First-principles data

- Bi3SbTe6 in C2/m: r2SCAN+rVV10 (remark: doubtful: it includes the strain energy of another functional's geometry) configurational energy (Pm ordering taken as zero) -0.800 meV per atom